DFT results

Interstitial Ni in rhombohedral BaTiO3 (R3m) was studied in r²SCAN (remark: a lower state may be missing), where its on-site magnetic moment of Ni in the +3 charge state, integrated over the PAW sphere equals 0.59 μ_B and its on-site magnetic moment of Ni in the +1 charge state, integrated over the PAW sphere equals 0.83 μ_B.